First-principles data

crystal	theory	remark	calculated insulator gap [eV]
amorphous Ca0.9La0.1O1.05 on GaN	dielectric-dependent PBE0	a learned potential made the glass	5.241